* tetragonal ZnV₂O₄, Ni on the vanadium site, 1 in 8: DFT (PBEsol) (remark: not the ground state) density of states within about 0.4 eV of the Fermi energy 0.629 states/eV per atom, spin polarization P close to the Fermi level 70.11 %, net μ_spin per cell 14.81 μ_B, largest single-site spin moment (m_max) 1.548 μ_B